First-principles data

With CCSD(T)//ωB97X-D3(BJ), we obtain for the GaHBr + Br channel of gas-phase GaHBr2 dissociation (remark: not checked against measurements) a bond dissociation energy at 0 K of 3.74 eV.
With ωB97M-V//ωB97X-D3(BJ), we obtain for the gas-phase dissociation TiH(NHMe)3 → TiH(NHMe)2 + NHMe (remark: not checked against measurements) a bond dissociation energy at 0 K of 3.50 eV.